Simulation summary

KZnH3 in P212121 by DD-r2SCANH with spin-orbit coupling => computed band gap 6.68 eV
Ca24Sn3XeO32 in P4/mmm by r2SCANh => computed band gap 2.47 eV
KNaB2Te2O10 in C2 by HSE06 => computed band gap 3.40 eV
zinc silicate-III in Pnma by HSE06 => computed band gap 4.71 eV; vs measured: Zn2SiO4 (willemite, R-3): band gap = 5.4 eV